At the r²SCAN level, a (010) slab of BaHOBr (Pnma, orthorhombic) (6.5 Å thick layer) shows an ionisation energy of 6.1 eV.

According to HSE06, Zr on the Sc site in a sheet of ScSe₂ (1 in every 12 substituted) has an ionisation energy of 6.2 eV.

At the TASK level, a (100) slab of NaCdPS₄ (I4̄, tetragonal) (9.6 Å thick layer) shows an ionisation energy of 6.2 eV.

According to SG4, a (001) slab of inverse perovskite Ba₃SiO (7.4 Å thick layer) has an ionisation energy of 1.6 eV.

According to vdW-DF3-opt2, the (101) surface of BaIn2Te4 (P4/nbm) (10.9 Å film) has an ionisation energy of 5.4 eV.

At the TASK level, a neutral missing O atom (site 1 of 3) in a sheet of arsenic trioxide (periodic cell with 20 atoms) shows an ionisation energy of 5.4 eV.

At the HSE06 level, a (001)-oriented film of sodium monophosphide (~10 Å thick, outermost Na replaced by Li) shows an ionisation energy of 4.0 eV.

At the HSE06 level, the (100) surface of MgZn3O4 (I4/mmm) (6.4 Å film) shows an ionisation energy of 5.6 eV.

At the vdW-DF-cx level, a (112̄0) slab of RbLi₂BiCl₆ (R3̄, rhombohedral) (9.9 Å thick layer) shows an ionisation energy of 6.7 eV.

According to HSE06, the (11-20) surface of In4NP3 (P3m1) (6.0 Å film) has an ionisation energy of 5.8 eV.

At the HISS+SOC level, a (110) slab of half-Heusler lithium zinc arsenide (16.6 Å thick layer) shows an ionisation energy of 4.5 eV.

At the PBEsol level, a (101̄0) slab of magnesium sulfide (P6₃mc, hexagonal) (6.9 Å thick layer) shows an ionisation energy of 6.7 eV.